Computed values

Formula & Space group & Case & Theory & Remark & Elastic modulus C44 [GPa] & Voigt-Reuss-Hill Poisson ratio ν_VRH & Polycrystalline P-wave velocity [km/s] & Shear sound speed (polycrystalline) [km/s] & Elastic Debye temperature θD [K] \\
\hline
Cs2ScBr5 & P4/mmm, No. 123 & in the Cs2ScCl5 lattice & PET-OMAD-S (machine-learned potential) & - & 9.92 & 0.295 & 2.938 & 1.585 & 162.5 \\
CoAu3 & I4/mmm & - & EAM (force field) & not the ground state & 59.34 & 0.398 & 3.655 & 1.507 & 203.7 \\